compound	symmetry	theory	result
V$_2$Si$_4$O$_{11}$	P1	r2SCAN+U	crystallographic density D$_x$ 2.93 g/cm³; decomposition energy (negative if stable) 22 meV/atom
Ta$_5$Fe$_6$GeSb$_4$	R3m	DFT-r2SCAN	crystallographic density D$_x$ 11.55 g/cm³; decomposition energy (negative if stable) 71 meV/atom; cohesive energy E$_c$ 5.24 eV/atom; total density of states (TDOS) at E$_F$ 0.05 per eV per atom
SmBiV$_2$W$_2$O$_{12}$	P2$_1$	r2SCAN+U	crystallographic density D$_x$ 7.78 g/cm³; decomposition energy (negative if stable) 2 meV/atom
Bi$_5$Se$_8$	F$\bar{4}$3m	r2SCAN+rVV10	crystallographic density D$_x$ 6.48 g/cm³; decomposition energy (negative if stable) 113 meV/atom; cohesive energy E$_c$ 2.93 eV/atom; total density of states (TDOS) at E$_F$ 0.38 per eV per atom
Sc3O4	Fd-3m	DFT-r2SCAN	crystallographic density D$_x$ 3.81 g/cm³; decomposition energy (negative if stable) 107 meV/atom; cohesive energy E$_c$ 6.92 eV/atom; total density of states (TDOS) at E$_F$ 0.48 per eV per atom
Cu$_2$H	P$\bar{3}$m1	r2SCAN+rVV10	crystallographic density D$_x$ 8.46 g/cm³; decomposition energy (negative if stable) 104 meV/atom; cohesive energy E$_c$ 3.42 eV/atom; total density of states (TDOS) at E$_F$ 0.15 per eV per atom
RuWO4	P21212	r2SCAN+U	crystallographic density D$_x$ 9.20 g/cm³; decomposition energy (negative if stable) 36 meV/atom
V$_2$Ru$_4$ZnSn	P4/mmm	DFT-HSE06	crystallographic density D$_x$ 10.34 g/cm³; decomposition energy (negative if stable) -6 meV/atom